Simulation summary

When Sb on Si's site next to interstitial C in diamond cubic Si (Fd-3m) (charge +2, spin 1/2, about Cs symmetry, nucleus: Si with 4 Si at 2.34 to 2.36 Å, 3.25 Å from the atom with the most spin, mean of 2 alike) is calculated with r2SCAN on HSE06 geometries, the net spin on the atom (in its Voronoi cell) is 0.037 electrons.